[MACE-MPA-0 (machine-learned potential)] RbSr₂O₆I [R3̄], Br_I, 1 in every 4 substituted: ΔE_sub = 5.0 eV
[DFT (r2SCAN)] La2Fe3 [P-3m1], Mn substituting for Fe (6-fold site), 1 in 18: ΔE_sub = 0.4 eV